Simulation summary

| crystal | space group | case | functional | remark | result | experimental value |
|---|---|---|---|---|---|---|
| dimolybdenum carbide(010) surface | Pnnm, #58 | 13.0 Å thin film | BEEF-vdW | - | work function Φ 4.00 eV | Mo2C (phase not stated): work function 4.74 eV |
| HfGaF5 | C2/c, #15 | Nb substituting for Hf, 1 in every 4 substituted | HSE06 | doubtful | calculated widest gap in the density of states around EF 2.828 eV | - |